compound, case, method, remark, -1/-2 CTL referenced to the 4H-SiC VBM [eV]
B_C–H complex near the interface between SiO2 and the polar faces of 4H-SiC, "3.8 Å deep in 4H-SiC, interface 1, Si-face (0001) 4H-SiC/SiO2", TASK, one site in one model; a metastable level in HSE06; the passivant doesn't stay bonded at the defect; the same calculation in HSE06 missed its lab check, 1.88